DFT results

According to r2SCAN meta-GGA, ScZrN2 [P4/mmm] has a D_calc of 5.83 g cm⁻³, a decomposition energy ΔEd (compound minus competing phases) of -7 meV per atom, a crystal binding energy relative to isolated atoms of 6.93 eV atom⁻¹ and a density of states at the Fermi level of 0.21 per eV per atom.
According to r²SCAN+rVV10, UWC2 [Pnma] has a D_calc of 14.70 g cm⁻³, a decomposition energy ΔEd (compound minus competing phases) of -156 meV per atom, a crystal binding energy relative to isolated atoms of 7.84 eV atom⁻¹ and a density of states at the Fermi level of 0.56 per eV per atom.